Computed values

SnZrS<sub>2</sub>Se<sub>2</sub>, sheet, uniaxial Δa/a<sub>0</sub> = -2%, with a the shortest lattice vector | LAK (remark: doubtful) | VBM depth below vacuum 6.18 eV